| formula | space group | system | method | remark | energy difference ΔE with respect to the P-3m1 arrangement having 0% dissimilar-atom pairs [meV atom⁻¹] |
|---|---|---|---|---|---|
| HfTaAlC | P-6m2, hexagonal | - | TPSS | doubtful: it includes the strain energy of another functional's geometry | -25.76 |
| TiTaAlC | P-3m1, trigonal | P-3m1 order with 17% unlike pairs | MACE-MPA-0 (machine-learned potential) | - | -4.396 |
| TaWCrC | P-3m1, trigonal | P-3m1 order with 17% unlike pairs | MACE-MPA-0 (machine-learned potential) | - | -0.469 |
| HfVAlC | P3m1, trigonal | P3m1 order with 50% unlike pairs | optB88-vdW | doubtful: it includes the strain energy of another functional's geometry | 2.390 |